{"compound": "NiN2S2", "space_group": "No. 12", "method": "r2SCAN+rVV10 shifted to the HSE06 gap", "α_direct at λ = 589 nm [per μm]": 52}
{"compound": "NaZr2TiF11", "space_group": "C2/m", "method": "r2SCAN+U shifted to the HSE06 gap", "α_direct at λ = 589 nm [per μm]": 7.1}
{"compound": "PtCa2N2", "space_group": "No. 139", "method": "r2SCAN shifted to the HSE06 gap", "α_direct at λ = 589 nm [per μm]": 34}
{"compound": "Na2SbBr5", "space_group": "No. 5", "method": "r2SCAN+rVV10 shifted to the HSE06 gap", "α_direct at λ = 589 nm [per μm]": 15}
{"compound": "RbPtS2O8", "space_group": "No. 2", "method": "r2SCAN shifted to the HSE06 gap", "α_direct at λ = 589 nm [per μm]": 18}
{"compound": "C12H8AgN3O5", "space_group": "No. 2", "method": "r2SCAN+rVV10 shifted to the HSE06 gap", "α_direct at λ = 589 nm [per μm]": 31}
{"compound": "Cs4AsBr", "space_group": "C2/c", "method": "r2SCAN+rVV10 shifted to the HSE06 gap", "α_direct at λ = 589 nm [per μm]": 11}
{"compound": "Ca3GeN3", "space_group": "No. 148", "method": "r2SCAN shifted to the HSE06 gap", "α_direct at λ = 589 nm [per μm]": 11, "ideal solar cell efficiency η (thickness L = 0.5 μm, direct absorption) [%]": 20.0}
{"compound": "TcTlBr6", "space_group": "No. 12", "method": "r2SCAN+rVV10 shifted to the HSE06 gap", "α_direct at λ = 589 nm [per μm]": 17}
{"compound": "OsOCl3", "space_group": "No. 136", "method": "r2SCAN+rVV10 shifted to the HSE06 gap", "α_direct at λ = 589 nm [per μm]": 24}
{"compound": "TiKPSe5", "space_group": "No. 12", "method": "r2SCAN+rVV10 shifted to the HSE06 gap", "α_direct at λ = 589 nm [per μm]": 16}
{"compound": "TiCs2TeSe2", "space_group": "No. 63", "method": "r2SCAN+rVV10 shifted to the HSE06 gap", "α_direct at λ = 589 nm [per μm]": 8.9}
{"compound": "ZrBaS3", "space_group": "No. 12", "method": "r2SCAN+rVV10 shifted to the HSE06 gap", "α_direct at λ = 589 nm [per μm]": 19}
{"compound": "RbUCl4", "space_group": "C2/c", "method": "r2SCAN+U shifted to the HSE06 gap", "α_direct at λ = 589 nm [per μm]": 2.8}
{"compound": "AgRbIBr6", "space_group": "No. 44", "method": "r2SCAN+rVV10 shifted to the HSE06 gap", "α_direct at λ = 589 nm [per μm]": 5.6, "ideal solar cell efficiency η (thickness L = 0.5 μm, direct absorption) [%]": 20.1}
{"compound": "KNaPt(CN)4·3H2O", "space_group": "No. 9", "method": "r2SCAN+rVV10 shifted to the HSE06 gap", "α_direct at λ = 589 nm [per μm]": 19}